## α-cristobalite SiO₂(101) surface with 4.9 single silanol groups per nm², band of the antisymmetric deformation of CH3 bonded to N (the lower in wavenumber of 2 such; one mode per cell) at the reacting site after the step O-Hf(C5H5)(NMe2)2* → O-HfH(C5H5)(NMe2)* + MeN=CH2 (earlier: HfCp(NMe2)3 binds at O-H and loses NMe2 as HNMe2), cell covering 1.6 square nanometres
rev-vdW-DF2 results
remark: such values missed their lab check in r2SCAN+rVV10; the product may have lower forms
wave number (harmonic): 1390 1/cm

## otherwise hydrogen-saturated 2×1 silicon (001) surface, band of the rock of SiH3 bonded to Ge (2 modes per cell) at the reacting site after the step SiH3Cl(g) → SiH3* + Cl* (at neighbouring atoms of two dimers in one row (bare Ge and bare Ge)), cell covering 2.4 square nanometres
rev-vdW-DF2 results
remark: the product may have lower forms
intensity-weighted harmonic frequency ΣI_iω_i/ΣI_i: 492 1/cm

## hydroxylated (0001) surface of α-Al₂O₃ at a bridging OH coverage of 15.3 nm⁻², band of the bend of OH bonded to two Al and Hf (mixed with the skeletal bend at CH bonded to two C; the 3rd highest in wavenumber of 3 such; 3 modes per cell) at the reacting site after the step O-H* + Hf(MeCp)2Me(OMe) → O-Hf(MeCp)2(OMe)* + CH4, cell covering 1.4 square nanometres
PBEsol results
remark: such values missed their lab check in r2SCAN+rVV10; the product may have lower forms
intensity-weighted harmonic frequency ΣI_iω_i/ΣI_i: 838 1/cm

## 4H-carborundum, O–O defect pair (Oᵢ–Oᵢ), 4H polytype, charge 0, Cs symmetry, local vibrational mode: the 3rd highest of 4, mostly of atoms other than the defect's O and O
HSE06 at r2SCAN's lattice results
remark: may lie within the host's longitudinal optical band
wave number within the harmonic approximation: 1005 1/cm

## gaseous CrS3⁻, doublet, anion of: chromium trisulfide
ωB97X-D3(BJ) results
harmonic wavenumber of normal mode 1 of 6 in order of increasing frequency: 112 1/cm
harmonic wavenumber of normal mode 2 of 6 in order of increasing frequency: 161 1/cm
harmonic wavenumber of normal mode 3 of 6 in order of increasing frequency: 162 1/cm
harmonic wavenumber of normal mode 4 of 6 in order of increasing frequency: 406 1/cm
harmonic wavenumber of normal mode 5 of 6 in order of increasing frequency: 535 1/cm
harmonic wavenumber of normal mode 6 of 6 in order of increasing frequency: 535 1/cm

## monoclinic hafnium dioxide, N in an interstitial position, charge +1, C1 symmetry, local vibrational mode: the only one
RPBE at r2SCAN's lattice results
remark: its lab check passed, but had no case like this
wave number within the harmonic approximation: 840 1/cm

## gaseous MoClBr⁻, sextet, anion of: bromochloromolybdenum
ωB97X-D3(BJ) results
harmonic wavenumber of normal mode 1 of 4 in order of increasing frequency: 56 1/cm
harmonic wavenumber of normal mode 2 of 4 in order of increasing frequency: 58 1/cm
harmonic wavenumber of normal mode 3 of 4 in order of increasing frequency: 204 1/cm
harmonic wavenumber of normal mode 4 of 4 in order of increasing frequency: 306 1/cm

## wurtzite gallium(III) nitride (space group P6₃mc), Li–Li defect pair (Li_Ga–Liᵢ), charge -1, Cs symmetry, local vibrational mode: the 6th highest of 9 found about its light atoms, in a phonon gap
r2SCAN results
remark: its lab check passed, but had no case like this; further local modes may be missing
wave number within the harmonic approximation: 465 1/cm
harmonic wavenumber (⁶Li in place of ⁷Li at both of the defect's Li): 473 cm-1
mode wavenumber in the harmonic approximation (one N 1.85 Å from the defect's Li labelled as ¹⁵N rather than ¹⁴N): 458 1/cm

## AlN(10-10) with all Al on-top sites singly occupied by NH₂ and all N on-top sites by H, band of the rock of CH3 bonded to N (mixed with the antisymmetric N-C stretch of CH3 bonded to N; the 2nd highest in wavenumber of 3 such; 10 modes per cell) at the reacting site after the step N-H* + Hf(NMe2)4 → N-Hf(NMe2)3* + HNMe2, cell covering 0.9 square nanometres
r2SCAN+rVV10 results
remark: noisy force constants; the product may have lower forms
intensity-weighted harmonic frequency ΣI_iω_i/ΣI_i: 1127 1/cm
harmonic frequency of the deuterated isotopologue (D replacing H): 925 1/cm

## clean Si0.5Ge0.5(001)-2×1, band of the Si-H stretch of SiH bonded to two Ge and Si (one mode per cell) at the reacting site after the step GeH4(g) → GeH3* + H* (at the two atoms of one dimer (bare Si and bare Si)), cell covering 2.5 square nanometres
r2SCAN+rVV10 results
remark: the product may have lower forms
wave number (harmonic): 2156 1/cm
anharmonic vibrational frequency in the Morse approximation: 2075 1/cm
harmonic frequency of the deuterated isotopologue (D replacing H): 1551 1/cm

## β-Si₃N₄(0001) functionalized with NH₂ at 6.0/nm² and NH at 6.0/nm², band of the antisymmetric C-H stretch of CH3 bonded to N (the 3rd highest in wavenumber of 3 such; 4 modes per cell) at the reacting site after the step N-H* + HfCp(NMe2)3 → N-Hf(C5H5)(NMe2)2* + HNMe2, cell covering 1.5 square nanometres
rev-vdW-DF2 results
remark: such values missed their lab check in r2SCAN+rVV10; the product may have lower forms
intensity-weighted harmonic frequency ΣI_iω_i/ΣI_i: 2875 1/cm

## gaseous AlH2I⁻, doublet, anion of: dihydridoiodoaluminium
ωB97X-D3(BJ) results
harmonic wavenumber of normal mode 1 of 6 in order of increasing frequency: 265 1/cm
harmonic wavenumber of normal mode 2 of 6 in order of increasing frequency: 472 1/cm
harmonic wavenumber of normal mode 3 of 6 in order of increasing frequency: 583 1/cm
harmonic wavenumber of normal mode 4 of 6 in order of increasing frequency: 746 1/cm
harmonic wavenumber of normal mode 5 of 6 in order of increasing frequency: 1736 1/cm
harmonic wavenumber of normal mode 6 of 6 in order of increasing frequency: 1739 1/cm

## gaseous Zr(NH2)⁻, triplet, anion of: amidozirconium
ωB97X-D3(BJ) results
harmonic wavenumber of normal mode 1 of 6 in order of increasing frequency: 227 1/cm
harmonic wavenumber of normal mode 2 of 6 in order of increasing frequency: 410 1/cm
harmonic wavenumber of normal mode 3 of 6 in order of increasing frequency: 527 1/cm
harmonic wavenumber of normal mode 4 of 6 in order of increasing frequency: 1539 1/cm
harmonic wavenumber of normal mode 5 of 6 in order of increasing frequency: 3485 1/cm
harmonic wavenumber of normal mode 6 of 6 in order of increasing frequency: 3571 1/cm

## HfZrO4 (space group Pc), interstitial N, polar orthorhombic phase, Hf and Zr in alternate (001) planes, charge +3, C1 symmetry, local vibrational mode: the 2nd highest of 2
PBEsol at r2SCAN's lattice results
remark: its lab check passed, but had no case like this; may lie within the host's longitudinal optical band
wave number within the harmonic approximation: 786 1/cm

## gaseous AsOCl2⁺, singlet, cation of: dichlorooxoarsenic
ωB97X-D3(BJ) results
harmonic wavenumber of normal mode 1 of 6 in order of increasing frequency: 173 1/cm
harmonic wavenumber of normal mode 2 of 6 in order of increasing frequency: 192 1/cm
harmonic wavenumber of normal mode 3 of 6 in order of increasing frequency: 243 1/cm
harmonic wavenumber of normal mode 4 of 6 in order of increasing frequency: 490 1/cm
harmonic wavenumber of normal mode 5 of 6 in order of increasing frequency: 548 1/cm
harmonic wavenumber of normal mode 6 of 6 in order of increasing frequency: 1112 1/cm

## Ge(100)-(2×1), with one H on each dimer atom, gain peak (mostly the symmetric C-H stretch of CH3 bonded to Si) in the infrared difference spectrum (after less before, reacting groups only, field normal to the surface, 20 cm-1 line width) of the step Ge-H* + SiMe3(NMe2) → Ge-SiMe3* + HNMe2, 1.3 nm² cell
r2SCAN+rVV10 results
remark: the product may have lower forms
wave number (harmonic): 3006 1/cm